Simulation summary

[WC] double perovskite La2NiO6Ti, (010) face, slab thickness = 11.1 Å: largest local magnetic moment (spin contribution) = 1.537 μB